First-principles data

With r²SCAN on r²SCAN+rVV10 geometries, we obtain for a Zr atom (in C6H18N3Zr; bonded to 3 N, and to 2 Ge of the surface) of the adsorbed product of the step Zr(NMe2)4 → Zr(NMe2)3* + NMe2* on clean Ge(100)-p(2×2) with buckled dimers (coverage 0.78 per nm²) (remark: the product may have lower forms; less sure, as electrons probably drifted into a level that the hole pulls down) a q_Bader(Zr) with the core hole (hole charge included) of 1.84 e and a gain in QTAIM electron population of the adsorbate due to the core hole (exaggerates the charge transfer) of 0.65. Calculations on a Zr atom (in Cl3Zr; bonded to 3 Cl, and to 2 F and O of the surface) of reacted ZrCl4 (split into Cl3F2Zr (with F2 from the slab, on O and Zn) and Cl (on Zn)) on fluorinated wurtzite ZnO(101̄0) (F coverage 11.9 nm⁻²) (coverage 0.75 per nm²) with r²SCAN on r²SCAN+rVV10 geometries (remark: the surface is metastable, as it has a lower form; other products may be lower) yield a Zr Bader charge (ground state) of 2.59 e. Calculations on the germanium-zirconium pair (Ge(Y)–Zr(Y)) in cubic yttrium oxide (charge 0, on the Y site with 6 O at 2.28 Å and the Y site with 6 O at 2.25 to 2.33 Å, atom: Zr with 6 O at 2.00 to 2.30 Å, part of the defect) with r2SCAN yield a net Bader charge on Zr in the ground state of 2.61 e. With r²SCAN on r²SCAN+rVV10 geometries, we obtain for a surface Zr atom (bonded to 5 O, and to F of the adsorbate; 1.0 Å below the adsorbate-free surface's top heavy atom) beside the adsorbed product of the step WF5* → WF4* + F* (earlier: WF6 dissociates at its bond to F) on bare, unpassivated (1̄11) surface of the monoclinic polymorph of ZrO₂ (coverage 0.75 per nm²) (remark: the product may have lower forms) a Zr Bader charge (ground state) of 2.67 e and a q_Bader(Zr) with the core hole (hole charge included) of 2.71 e.